Relaxed structures from a DFT study of Cu on Ge's site at the 90° Shockley partial in Ge (Fd-3m)

They can include metastable forms and reference structures, such as a clean host or a free molecule. Learned potentials proposed many of the starting structures, and made any amorphous part.

The defect in the dipole's cell (CuGe575, charge -1), relaxed in r2SCAN:
576
Lattice="19.6666 -19.7399 -0.006 21.9507 19.7399 -0.0039 0 0 16.0607" pbc="T T T"
Ge 24.096 -13.572 0.039
Ge 19.498 -12.734 0.038
Ge 26.36 -12.709 0.027
Ge 12.456 -10.276 0.037
Ge 14.797 -9.444 -0.001
Ge 32.078 6.052 0.048
Ge 27.411 9.46 -0.002
Ge 22.737 10.285 -0.004
Ge 29.75 10.294 0.034
Ge 15.806 12.711 0.047
Ge 22.7 12.748 0.045
Ge 21.929 -16.861 0.104
Ge 17.285 -16.016 0.097
Ge 17.186 -13.554 0.051
Ge 7.796 -6.942 0.059
Ge 10.13 -6.038 0.052
Ge 10.119 -3.516 0.073
Ge 5.265 -2.869 0.119
Ge 36.928 2.885 0.112
Ge 9.038 3.025 0.116
Ge 32.091 3.529 0.071
Ge 4.531 3.719 0.103
Ge 34.409 6.96 0.053
Ge 18.076 13.573 0.053
Ge 25.013 13.569 0.053
Ge 17.965 16.028 0.111
Ge 24.907 16.03 0.099
Ge 20.242 16.869 0.109
Ge 32.978 -2.94 0.234
Ge 39.611 -0.408 0.202
Ge 2.576 0.419 0.208
Ge 4.933 -0.409 0.272
Ge 37.256 0.423 0.269
Ge 32.763 -0.544 0.561
Ge 9.485 0.647 0.55
Ge 30.402 -0.678 1.454
Ge 11.863 0.664 1.49
Ge 25.782 0.414 1.737
Ge 27.786 -3.773 1.794
Ge 30.188 -3.13 1.789
Ge 16.453 -0.414 1.759
Ge 23.419 -0.406 1.81
Ge 18.815 0.414 1.818
Ge 29.774 -10.236 1.931
Ge 32.044 -7.097 1.895
Ge 18.345 -6.984 1.948
Ge 25.246 -6.988 1.932
Ge 20.677 -6.159 1.934
Ge 27.554 -6.204 1.889
Ge 20.803 -3.698 1.888
Ge 13.735 -3.627 1.896
Ge 16.141 -2.863 1.886
Ge 23.144 -2.861 1.866
Ge 19.102 2.867 1.883
Ge 26.084 2.866 1.879
Ge 12.307 3.045 1.862
Ge 28.486 3.636 1.882
Ge 21.436 3.71 1.891
Ge 14.619 3.754 1.874
Ge 14.674 6.194 1.917
Ge 21.541 6.172 1.939
Ge 16.974 7.001 1.941
Ge 23.872 6.998 1.948
Ge 10.119 7.093 1.937
Ge 12.428 10.235 1.95
Ge 22.956 -12.732 2.04
Ge 15.977 -10.264 2.011
Ge 22.924 -10.274 1.992
Ge 11.288 -9.418 2.046
Ge 18.307 -9.448 1.994
Ge 25.215 -9.435 1.975
Ge 11.304 -6.908 2.047
Ge 34.311 -6.229 2.044
Ge 13.665 -6.112 1.958
Ge 28.546 6.124 1.952
Ge 7.848 6.249 2.046
Ge 30.904 6.926 2.042
Ge 16.987 9.448 1.986
Ge 30.918 9.435 2.043
Ge 23.902 9.465 1.997
Ge 19.279 10.289 1.998
Ge 26.232 10.284 2.01
Ge 19.236 12.746 2.049
Ge 18.476 -16.846 2.114
Ge 20.768 -16.018 2.103
Ge 13.676 -13.572 2.07
Ge 20.663 -13.56 2.053
Ge 16 -12.735 2.053
Ge 6.581 -6.143 2.072
Ge 34.266 -3.788 2.111
Ge 6.5 -3.669 2.112
Ge 36.499 -2.876 2.129
Ge 8.821 -2.768 2.12
Ge 33.391 2.808 2.132
Ge 5.684 2.892 2.121
Ge 35.709 3.695 2.109
Ge 7.907 3.819 2.112
Ge 26.205 12.757 2.053
Ge 21.53 13.573 2.058
Ge 21.417 16.03 2.107
Ge 23.711 16.858 2.115
Ge 1.461 -0.418 2.21
Ge 40.73 0.43 2.202
Ge 36.158 -0.421 2.311
Ge 6.045 0.441 2.303
Ge 8.427 -0.326 2.487
Ge 33.794 0.38 2.52
Ge 29.287 0.312 3.523
Ge 12.931 -0.312 3.572
Ge 26.901 -0.426 3.719
Ge 15.331 0.425 3.741
Ge 26.643 -2.885 3.795
Ge 19.938 -0.417 3.83
Ge 22.292 0.427 3.823
Ge 28.635 -9.446 3.941
Ge 21.817 -6.982 3.947
Ge 28.645 -7.027 3.916
Ge 30.968 -6.346 3.932
Ge 24.131 -6.147 3.93
Ge 30.998 -3.942 3.924
Ge 17.295 -3.696 3.898
Ge 24.292 -3.691 3.855
Ge 19.66 -2.872 3.889
Ge 12.56 -2.761 3.896
Ge 29.65 2.767 3.883
Ge 15.671 2.871 3.873
Ge 22.57 2.883 3.894
Ge 17.989 3.698 3.895
Ge 24.931 3.706 3.891
Ge 11.258 3.926 3.897
Ge 18.088 6.158 3.942
Ge 25.029 6.174 3.949
Ge 11.262 6.327 3.932
Ge 13.577 7.028 3.935
Ge 26.372 -12.692 4.042
Ge 19.469 -10.271 4.007
Ge 26.345 -10.257 3.989
Ge 14.797 -9.444 4.014
Ge 21.78 -9.444 3.992
Ge 14.83 -6.96 3.97
Ge 17.185 -6.162 3.95
Ge 20.398 6.998 3.952
Ge 27.382 6.977 3.963
Ge 13.574 9.445 3.953
Ge 20.425 9.459 3.999
Ge 27.409 9.462 4.012
Ge 15.858 10.273 3.999
Ge 22.737 10.286 4.01
Ge 29.749 10.295 4.049
Ge 15.813 12.711 4.042
Ge 21.934 -16.856 4.119
Ge 17.289 -16.015 4.115
Ge 17.187 -13.554 4.067
Ge 24.105 -13.56 4.054
Ge 19.499 -12.733 4.054
Ge 12.456 -10.276 4.053
Ge 7.794 -6.941 4.074
Ge 10.128 -6.038 4.067
Ge 10.117 -3.516 4.088
Ge 5.265 -2.869 4.134
Ge 36.934 2.883 4.132
Ge 9.039 3.023 4.132
Ge 32.084 3.541 4.09
Ge 4.537 3.727 4.118
Ge 32.074 6.06 4.067
Ge 34.408 6.96 4.069
Ge 22.7 12.749 4.058
Ge 18.085 13.571 4.064
Ge 25.013 13.57 4.067
Ge 17.989 16.025 4.127
Ge 24.907 16.031 4.113
Ge 20.26 16.867 4.129
Ge 33.205 -3.026 4.176
Ge 39.624 -0.41 4.221
Ge 2.578 0.422 4.222
Ge 4.934 -0.409 4.287
Ge 37.272 0.423 4.292
Ge 32.729 -0.645 4.569
Ge 9.485 0.646 4.567
Ge 30.344 -0.645 5.472
Ge 11.864 0.662 5.506
Ge 16.453 -0.413 5.773
Ge 23.413 -0.405 5.823
Ge 18.814 0.415 5.832
Ge 25.773 0.414 5.752
Ge 29.777 -10.229 5.948
Ge 25.239 -6.987 5.945
Ge 20.675 -6.16 5.948
Ge 27.542 -6.189 5.918
Ge 20.807 -3.699 5.891
Ge 27.609 -3.748 5.86
Ge 13.735 -3.627 5.91
Ge 29.914 -3.026 5.864
Ge 16.141 -2.862 5.9
Ge 23.152 -2.861 5.863
Ge 19.101 2.868 5.898
Ge 26.081 2.868 5.89
Ge 12.308 3.043 5.879
Ge 28.481 3.643 5.897
Ge 14.622 3.749 5.892
Ge 21.434 3.711 5.906
Ge 14.678 6.188 5.937
Ge 15.974 -10.267 6.026
Ge 22.922 -10.274 6.006
Ge 18.305 -9.451 6.009
Ge 25.214 -9.433 5.991
Ge 32.089 -7.102 5.96
Ge 18.342 -6.985 5.963
Ge 13.665 -6.112 5.973
Ge 28.543 6.13 5.966
Ge 21.539 6.174 5.954
Ge 16.976 7 5.957
Ge 23.87 7 5.962
Ge 10.121 7.097 5.951
Ge 16.991 9.447 6
Ge 23.899 9.467 6.013
Ge 12.436 10.226 5.964
Ge 19.283 10.287 6.015
Ge 26.229 10.287 6.024
Ge 18.48 -16.846 6.131
Ge 20.771 -16.017 6.119
Ge 13.67 -13.581 6.086
Ge 20.664 -13.56 6.068
Ge 15.996 -12.741 6.068
Ge 22.957 -12.73 6.055
Ge 11.288 -9.417 6.061
Ge 11.304 -6.907 6.062
Ge 34.357 -6.249 6.068
Ge 6.579 -6.142 6.088
Ge 6.497 -3.669 6.129
Ge 8.819 -2.769 6.137
Ge 33.381 2.782 6.134
Ge 5.686 2.894 6.137
Ge 35.7 3.684 6.123
Ge 7.909 3.821 6.127
Ge 7.85 6.253 6.062
Ge 30.902 6.931 6.059
Ge 30.916 9.439 6.06
Ge 19.239 12.744 6.065
Ge 26.202 12.759 6.069
Ge 21.533 13.572 6.075
Ge 21.427 16.029 6.128
Ge 23.719 16.858 6.133
Ge 34.32 -3.817 6.166
Ge 36.532 -2.882 6.153
Ge 1.468 -0.417 6.226
Ge 40.738 0.43 6.22
Ge 36.157 -0.43 6.321
Ge 6.045 0.442 6.319
Ge 8.426 -0.326 6.503
Ge 33.775 0.338 6.505
Ge 12.933 -0.314 7.588
Ge 29.284 0.33 7.558
Ge 26.887 -0.413 7.741
Ge 19.936 -0.417 7.844
Ge 15.333 0.422 7.759
Ge 22.289 0.426 7.839
Ge 28.634 -7.025 7.937
Ge 30.949 -6.323 7.95
Ge 24.124 -6.147 7.947
Ge 30.959 -3.92 7.881
Ge 17.298 -3.697 7.909
Ge 24.23 -3.687 7.892
Ge 19.664 -2.873 7.899
Ge 26.545 -2.861 7.857
Ge 12.563 -2.762 7.911
Ge 29.647 2.779 7.898
Ge 15.673 2.869 7.891
Ge 22.569 2.882 7.907
Ge 17.99 3.698 7.912
Ge 24.929 3.706 7.906
Ge 11.258 3.928 7.911
Ge 11.261 6.329 7.947
Ge 19.466 -10.272 8.022
Ge 26.343 -10.255 8.004
Ge 14.796 -9.445 8.029
Ge 21.778 -9.445 8.008
Ge 28.633 -9.445 7.958
Ge 14.829 -6.96 7.984
Ge 21.813 -6.984 7.962
Ge 17.185 -6.162 7.965
Ge 18.088 6.159 7.96
Ge 25.027 6.175 7.963
Ge 13.577 7.03 7.95
Ge 20.399 6.997 7.97
Ge 27.378 6.984 7.976
Ge 13.577 9.449 7.975
Ge 20.424 9.459 8.019
Ge 27.407 9.467 8.025
Ge 15.865 10.263 8.019
Ge 22.736 10.286 8.029
Ge 21.935 -16.856 8.136
Ge 17.287 -16.018 8.129
Ge 17.186 -13.556 8.082
Ge 24.106 -13.558 8.07
Ge 19.497 -12.734 8.069
Ge 26.373 -12.69 8.057
Ge 12.456 -10.277 8.067
Ge 7.795 -6.939 8.09
Ge 10.129 -6.037 8.082
Ge 10.119 -3.516 8.104
Ge 36.932 2.881 8.145
Ge 9.039 3.025 8.147
Ge 32.087 3.533 8.099
Ge 4.538 3.728 8.134
Ge 32.075 6.056 8.078
Ge 34.408 6.959 8.083
Ge 29.748 10.298 8.065
Ge 15.829 12.696 8.077
Ge 22.696 12.748 8.079
Ge 18.095 13.569 8.085
Ge 25.01 13.569 8.086
Ge 24.902 16.03 8.137
Ge 33.172 -3.019 8.168
Ge 5.262 -2.869 8.154
Ge 39.621 -0.411 8.233
Ge 2.58 0.423 8.241
Ge 18.004 16.022 8.154
Ge 20.269 16.867 8.151
Ge 4.935 -0.409 8.304
Ge 37.267 0.421 8.304
Ge 32.723 -0.637 8.582
Ge 9.486 0.647 8.581
Ge 30.34 -0.646 9.49
Ge 11.864 0.662 9.519
Ge 29.896 -3.03 9.836
Ge 16.456 -0.415 9.79
Ge 23.408 -0.403 9.841
Ge 25.768 0.424 9.777
Ge 27.535 -6.184 9.94
Ge 20.787 -3.699 9.916
Ge 27.589 -3.742 9.873
Ge 13.74 -3.627 9.926
Ge 16.149 -2.864 9.916
Ge 23.119 -2.856 9.9
Ge 18.818 0.412 9.85
Ge 19.104 2.866 9.915
Ge 26.078 2.875 9.908
Ge 12.308 3.043 9.892
Ge 21.437 3.707 9.924
Ge 28.475 3.658 9.91
Ge 14.621 3.752 9.907
Ge 15.973 -10.268 10.041
Ge 22.92 -10.275 10.021
Ge 29.774 -10.227 9.966
Ge 18.303 -9.452 10.024
Ge 25.211 -9.433 10.007
Ge 32.075 -7.087 9.98
Ge 18.341 -6.986 9.978
Ge 25.235 -6.987 9.962
Ge 20.672 -6.161 9.965
Ge 13.667 -6.112 9.988
Ge 28.54 6.139 9.977
Ge 14.676 6.192 9.955
Ge 21.542 6.171 9.971
Ge 16.975 7 9.976
Ge 23.872 6.996 9.98
Ge 10.12 7.098 9.965
Ge 16.988 9.447 10.027
Ge 23.901 9.463 10.029
Ge 12.429 10.238 9.977
Ge 19.28 10.288 10.035
Ge 26.231 10.283 10.042
Ge 18.477 -16.848 10.146
Ge 20.768 -16.018 10.134
Ge 13.67 -13.582 10.101
Ge 20.663 -13.561 10.083
Ge 15.995 -12.741 10.083
Ge 22.956 -12.731 10.07
Ge 11.288 -9.416 10.075
Ge 11.305 -6.907 10.076
Ge 34.348 -6.249 10.083
Ge 6.58 -6.143 10.104
Ge 6.5 -3.669 10.144
Ge 33.381 2.779 10.147
Ge 35.699 3.682 10.137
Ge 7.909 3.822 10.142
Ge 7.85 6.254 10.077
Ge 30.902 6.931 10.071
Ge 30.918 9.439 10.072
Ge 19.232 12.745 10.092
Ge 26.204 12.756 10.086
Ge 21.528 13.572 10.097
Ge 34.289 -3.819 10.168
Ge 36.508 -2.886 10.161
Ge 8.822 -2.768 10.152
Ge 1.463 -0.417 10.242
Ge 40.732 0.428 10.236
Ge 5.686 2.895 10.152
Ge 21.41 16.029 10.16
Ge 23.707 16.857 10.158
Ge 36.153 -0.431 10.333
Ge 6.046 0.443 10.335
Ge 8.427 -0.326 10.518
Ge 33.775 0.336 10.522
Ge 12.932 -0.313 11.602
Ge 29.284 0.355 11.563
Ge 26.894 -0.415 11.753
Ge 15.333 0.423 11.773
Ge 30.908 -3.891 11.867
Ge 17.298 -3.697 11.933
Ge 24.236 -3.686 11.908
Ge 19.662 -2.874 11.928
Ge 26.555 -2.866 11.883
Ge 12.564 -2.762 11.926
Ge 19.94 -0.418 11.864
Ge 22.295 0.425 11.863
Ge 29.646 2.794 11.904
Ge 15.672 2.869 11.905
Ge 22.572 2.881 11.927
Ge 17.991 3.696 11.927
Ge 24.933 3.705 11.929
Ge 11.258 3.925 11.924
Ge 19.466 -10.273 12.037
Ge 26.342 -10.256 12.019
Ge 14.797 -9.444 12.045
Ge 21.777 -9.445 12.023
Ge 28.63 -9.441 11.974
Ge 14.83 -6.96 12.001
Ge 21.813 -6.984 11.977
Ge 28.636 -7.021 11.955
Ge 30.946 -6.297 11.976
Ge 17.186 -6.163 11.982
Ge 24.124 -6.146 11.965
Ge 18.089 6.156 11.976
Ge 25.03 6.173 11.982
Ge 11.26 6.326 11.959
Ge 13.572 7.039 11.965
Ge 20.4 6.996 11.985
Ge 27.383 6.975 11.998
Ge 13.562 9.46 11.995
Ge 20.426 9.457 12.035
Ge 27.41 9.46 12.045
Ge 15.851 10.273 12.04
Ge 22.738 10.284 12.043
Ge 17.284 -16.018 12.144
Ge 17.184 -13.556 12.096
Ge 24.104 -13.559 12.084
Ge 19.496 -12.735 12.084
Ge 26.371 -12.69 12.072
Ge 12.457 -10.275 12.082
Ge 7.796 -6.942 12.105
Ge 10.13 -6.038 12.097
Ge 10.12 -3.516 12.118
Ge 32.086 3.541 12.108
Ge 4.537 3.727 12.148
Ge 32.076 6.06 12.09
Ge 34.409 6.961 12.097
Ge 29.75 10.294 12.08
Ge 15.799 12.709 12.109
Ge 22.7 12.747 12.094
Ge 18.071 13.572 12.108
Ge 25.013 13.568 12.1
Ge 24.909 16.029 12.149
Ge 21.934 -16.855 12.15
Ge 33.139 -3.025 12.175
Ge 5.266 -2.869 12.166
Ge 39.613 -0.411 12.25
Ge 36.929 2.878 12.161
Ge 9.039 3.024 12.161
Ge 17.939 16.023 12.191
Ge 20.224 16.863 12.179
Ge 4.934 -0.409 12.318
Ge 2.578 0.423 12.255
Ge 37.261 0.416 12.319
Ge 32.703 -0.64 12.583
Ge 9.486 0.646 12.596
Ge 30.318 -0.692 13.456
Ge 11.864 0.663 13.535
Ge 16.454 -0.415 13.806
Ge 25.787 0.413 13.8
Ge 20.804 -3.698 13.94
Ge 27.665 -3.735 13.869
Ge 13.736 -3.628 13.942
Ge 29.999 -3.067 13.922
Ge 16.142 -2.863 13.933
Ge 23.146 -2.862 13.928
Ge 23.423 -0.408 13.862
Ge 18.816 0.413 13.866
Ge 19.103 2.866 13.93
Ge 26.085 2.866 13.928
Ge 12.307 3.045 13.908
Ge 28.488 3.635 13.938
Ge 21.436 3.708 13.939
Ge 14.62 3.753 13.92
Ge 22.921 -10.275 14.035
Ge 29.769 -10.241 13.977
Ge 18.306 -9.45 14.04
Ge 25.211 -9.433 14.022
Ge 32.011 -7.061 14.046
Ge 18.344 -6.985 13.995
Ge 25.246 -6.985 13.974
Ge 20.677 -6.16 13.982
Ge 27.545 -6.177 13.962
Ge 13.666 -6.112 14.004
Ge 28.546 6.122 14
Ge 14.674 6.193 13.965
Ge 21.542 6.171 13.986
Ge 16.974 7.001 13.988
Ge 23.873 6.998 13.995
Ge 10.117 7.089 13.976
Ge 16.986 9.448 14.038
Ge 23.902 9.464 14.044
Ge 12.41 10.259 13.995
Ge 19.279 10.289 14.047
Ge 20.768 -16.018 14.149
Ge 13.672 -13.577 14.115
Ge 20.662 -13.561 14.097
Ge 15.997 -12.739 14.098
Ge 22.955 -12.732 14.085
Ge 15.976 -10.266 14.057
Ge 11.288 -9.418 14.091
Ge 11.304 -6.908 14.092
Ge 34.294 -6.243 14.117
Ge 6.581 -6.143 14.118
Ge 7.846 6.249 14.091
Ge 30.905 6.925 14.089
Ge 30.918 9.434 14.089
Ge 26.232 10.283 14.057
Ge 19.233 12.745 14.102
Ge 26.205 12.756 14.1
Ge 21.528 13.572 14.107
Ge 18.476 -16.846 14.159
Ge 34.137 -3.816 14.247
Ge 6.501 -3.669 14.159
Ge 36.406 -2.892 14.208
Ge 8.823 -2.768 14.167
Ge 40.73 0.43 14.249
Ge 33.379 2.793 14.155
Ge 5.684 2.892 14.167
Ge 35.698 3.689 14.15
Ge 7.907 3.819 14.156
Ge 21.417 16.029 14.16
Ge 23.711 16.858 14.163
Ge 1.461 -0.418 14.255
Ge 36.137 -0.427 14.348
Ge 6.045 0.441 14.349
Ge 8.427 -0.326 14.533
Ge 33.77 0.355 14.509
Ge 12.932 -0.312 15.618
Ge 29.322 0.289 15.576
Cu 30.941 -3.925 15.817
Ge 26.92 -0.435 15.776
Ge 15.332 0.424 15.788
Ge 17.296 -3.697 15.946
Ge 24.282 -3.69 15.935
Ge 19.661 -2.873 15.94
Ge 26.623 -2.888 15.89
Ge 12.562 -2.761 15.942
Ge 19.939 -0.418 15.878
Ge 22.294 0.425 15.873
Ge 29.658 2.749 15.934
Ge 15.671 2.871 15.919
Ge 22.572 2.881 15.941
Ge 17.989 3.698 15.942
Ge 24.933 3.705 15.941
Ge 11.257 3.929 15.941
Ge 26.326 -10.282 16.033
Ge 28.61 -9.486 15.984
Ge 21.782 -9.444 16.039
Ge 28.636 -7.085 15.957
Ge 14.83 -6.96 16.016
Ge 21.821 -6.983 15.993
Ge 17.186 -6.162 15.997
Ge 30.86 -6.19 16.023
Ge 24.135 -6.147 15.979
Ge 18.088 6.158 15.989
Ge 25.03 6.173 15.996
Ge 11.259 6.33 15.975
Ge 13.572 7.039 15.975
Ge 20.399 6.997 15.998
Ge 27.383 6.975 16.011
Ge 13.562 9.459 15.997
Ge 20.425 9.458 16.047
Ge 15.852 10.275 16.048
Ge 19.47 -10.271 16.053
